We ran r2SCAN+U on Ag₃FeF₇ (space group Cm) and found that its Fe atomic magnetic moment μ(Fe) is 4.04 μ_B.
We ran r2SCAN on CaPdZnGe₂ (space group I4̄m2) and found that its Zn NQCC (absolute value) is 2.17 MHz, its highest Zn NQR frequency is 0.651 MHz, its principal component of the electric field gradient at the germanium site is 3.67 ×10²¹ V/m², its quadrupole asymmetry parameter for germanium is 0.26, its Ge NQCC (absolute value) is 17.4 MHz and its highest Ge NQR frequency is 2.88 MHz.
When CdFeI4 (space group I-4) is calculated with r2SCAN+U+rVV10, the number of electrons in occupied 4d states per Cd atom is 10, the normalized first moment of the occupied Cd 4d projected density of states about the VBM is -7.81 eV, the number of electrons in occupied 3d states per Fe atom is 6.3, the normalized first moment of the occupied Fe 3d projected density of states about the VBM is -3.93 eV, the number of electrons in occupied 5p states per I atom is 5.5 and the normalized first moment of the occupied I 5p projected density of states about the VBM is -1.54 eV.
We ran r2SCAN+rVV10 on LiSeH·H₂O (space group C2/m) and found that its NN O–H separation is 0.99 angstrom, its NN H–Se separation is 1.47 angstrom and its NN Li–O separation is 2.05 angstrom.
When SrLa₄Pd₄ (space group I4/m) is calculated with r2SCAN, the L* value is 72, the redness (a*) is 7, the yellowness (b*) is 2 and the CIELAB chroma is 7.
We ran r2SCAN+rVV10 on La6As2PS3 (space group C2/m) and found that its G is 45.9 GPa, its elastic modulus is 116 GPa, its Poisson's ratio σ is 0.26, its density ρ is 5.68 g cm⁻³, its incompressibility K is 79.7 GPa and its universal anisotropic index is 1.3.
We ran r2SCAN+rVV10 shifted to the HSE06 gap on Cs₂ReBr₅Cl (space group I4mm) and found that its n_o(589 nm) is 2.04 and its refractive index for 589 nm light polarised parallel to the c-axis is 1.99.
We ran r2SCAN+rVV10 on In4Sb3Se (space group I-42m) and found that its NN In–Se separation is 2.77 angstrom and its NN In–Sb separation is 2.84 angstrom.